With r2SCAN ΔSCF on r2SCAN+rVV10 geometries, we obtain for a surface O atom (bonded to H and 3 Zn; level with the adsorbate-free surface's top heavy atom) beside reacted HCOOH (split into CHO2 (on Zn) and H (on O)) on bare w-ZnO(10-10) (coverage 0.75 per nm²) (remark: other products may be lower) an O 1s core ionization energy (relative to the vacuum level of the surface with no adsorbate, calibrated using one experimental peak) of 537.63 eV, an O 1s relative binding energy (substrate line set to zero) of 2.16 eV, an O 1s initial-state shift vs. the substrate line of 1.04 eV and a final-state contribution to the O 1s core-level shift relative to the substrate peak of 1.12 eV.